Calculated properties

With LDA, we obtain for tetragonal (P42/nmc) ZrO2 with Sc on 3.12% of the cation sites and V on 3.12% of the cation sites (stress-free, one quasi-random Zr30ScVO64 cell) (remark: the same calculation in r2SCAN+rVV10 missed its lab check) an E − E_Pca2_1 of -12.6 meV per formula unit.

With r2SCAN, we obtain for the antipolar Pbca phase of Hf0.5Zr0.5O2 with Tm substituted on 6.25% of the cation sites and 1.56% of the O sites vacant for charge compensation (stress-free, Hf15Zr15Tm2O63 SQS supercell, one configuration) (remark: not checked against measurements) an E − E_Pca2_1 of -9.8 meV per formula unit.

Calculations on monoclinic (P21/c) Hf0.75Zr0.25O2 with Ba on 6.25% of the cation sites and compensating vacancies on 3.12% of the O sites (stress-free, one quasi-random Hf23Zr7Ba2O62 cell) with r2SCAN (remark: not checked against measurements) yield an E − E_Pca2_1 of -29.4 meV per formula unit.

With HSE06 on r2SCAN+rVV10 geometries, we obtain for P42/nmc-phase Hf0.5Zr0.5O2 with 6.25% La and 6.25% Gd cation substitution, compensated by vacancies on 3.12% of the O sites (stress-free, Hf14Zr14La2Gd2O62 SQS supercell, one configuration) (remark: the same calculation in r2SCAN+rVV10 missed its lab check) an E − E_Pca2_1 of -13.7 meV per formula unit.

Calculations on the tetragonal polymorph of HfO2 (P42/nmc) with 6.25% of its cation sites taken by Sc and 6.25% by P (stress-free, Hf28Sc2P2O64 SQS supercell, one configuration) with r2SCAN+rVV10 (remark: this method missed its lab check; the tetragonal cell is distorted, and is tetragonal only on average) yield an E − E_Pca2_1 of -84.7 meV per formula unit.

Calculations on Tm-doped orthorhombic Pbcn HfO2 with 6.25% of cation sites doped and charge-compensating O vacancies on 1.56% of O sites (stress-free, Hf30Tm2O63 SQS supercell, one configuration) with r2SCAN+rVV10 (remark: not checked against measurements) yield an E − E_Pca2_1 of 92.0 meV per formula unit.

With LDA, we obtain for antipolar orthorhombic ZrO2 (space group Pbca) in which scandium substitutes for 6.25% of the cations and chlorine for 3.12% of the anions (stress-free, Zr30Sc2O62Cl2 SQS supercell, one configuration) (remark: not checked against measurements) an E − E_Pca2_1 of -16.8 meV per formula unit.

With PBEsol, we obtain for monoclinic (P21/c) ZrO2 with Ba on 3.12% of the cation sites and Ta on 6.25% of the cation sites (stress-free, one quasi-random Zr29Ta2BaO64 cell) (remark: not checked against measurements) an E − E_Pca2_1 of -44.2 meV per formula unit.